bare β-Si3N4(0001), surface N atom (bonded to H and 2 Si; 0.3 Å below the adsorbate-free surface's top heavy atom) beside reacted EtOH (split into C2H5O (on Si) and H (on N)), coverage 0.67 per nm²
functional: r2SCAN on r2SCAN+rVV10 geometries
remark: the surface is metastable, as it has a lower form; other products may be lower
ground-state QTAIM charge of N: -1.96 e
Bader charge of N with the core hole (hole charge included): -1.55 e